Computed values

| Compound | Symmetry | Case | Theory | Result |
|---|---|---|---|---|
| RhTi2 | I4/mmm | Sb substituting for Ti, site fraction 1/18 | GGA-PBEsol | DOS within ~0.4 eV of EF 0.659 states/eV per atom |
| PdIrSi | F-43m | - | MS-PBEl | DOS within ~0.4 eV of EF 0.359 states/eV per atom |
| MgSc4RuGa2 | R-3m | neutral Ga-on-Ru antisite, 32-atom cell | AM05 | DOS within ~0.4 eV of EF 0.465 states/eV per atom |
| ZrFe10Si2 | C2/m | - | HSEsol | DOS within ~0.4 eV of EF 0.348 states/eV per atom; spin polarisation near the Fermi level -23.61 %; max. atomic spin moment ms 3.005 μ_B |
| Mo2CrCN2 | P-6m2 | S substituting for N, site fraction 1/8 | r²SCAN+rVV10 | DOS within ~0.4 eV of EF 0.400 states/eV per atom; spin polarisation near the Fermi level 36.66 %; total magnetic moment per cell 7.673 μ_B; max. atomic spin moment ms 2.196 μ_B |
| VTa4N5 | P-6m2 | - | r²SCAN | DOS within ~0.4 eV of EF 0.074 states/eV per atom |
| CuMoTiZr | F-43m | - | BEEF-vdW | DOS within ~0.4 eV of EF 0.809 states/eV per atom |
| Ta5Si3 | Fmmm | In substituting for Si (10-fold site), site fraction 1/12 | GGA-PBEsol | DOS within ~0.4 eV of EF 0.344 states/eV per atom |
| ZnPt2Sc | P63/mmc | - | HSEsol | DOS within ~0.4 eV of EF 0.336 states/eV per atom |
| Al5InN5As | P3m1 | S substituting for N (site 1 of 5), site fraction 1/15 | HISS | DOS within ~0.4 eV of EF 0.077 states/eV per atom |
| La4PdPSe2 | P2/m | - | GGA-PBEsol | DOS within ~0.4 eV of EF 0.651 states/eV per atom; GH 31.33 GPa; aggregate Young's modulus Y (VRH) 82.31 GPa; ω_max(Γ) of the simulation cell 251.6 cm^-1; Hill-averaged Poisson ratio 0.314; polycrystalline longitudinal sound velocity 4.209 km s⁻¹ |
| Ga2MnV3C2 | P3m1 | - | BEEF-vdW | DOS within ~0.4 eV of EF 0.639 states/eV per atom; spin polarisation near the Fermi level 5.52 %; max. atomic spin moment ms 1.753 μ_B |
| LiTl2TiCl6 | R-3 | In substituting for Tl, 1 in 8 | GGA-PBEsol | DOS within ~0.4 eV of EF 0.398 states/eV per atom; spin polarisation near the Fermi level 97.73 %; total magnetic moment per cell 4 μ_B; max. atomic spin moment ms 0.831 μ_B |
| GaCoGe | P4/nmm | Cu substituting for Co, site fraction 1/8 | GGA-PBEsol | DOS within ~0.4 eV of EF 0.471 states/eV per atom; spin polarisation near the Fermi level 0.16 %; total magnetic moment per cell 2.638 μ_B; max. atomic spin moment ms 0.587 μ_B |
| Mg4Rh2AuCu | R-3m | - | GGA-PBEsol | DOS within ~0.4 eV of EF 0.379 states/eV per atom |
| Nb3ZrC2N2 | P4/mmm | Hf substituting for Zr, site fraction 1/4 | GGA-PBEsol | DOS within ~0.4 eV of EF 0.384 states/eV per atom |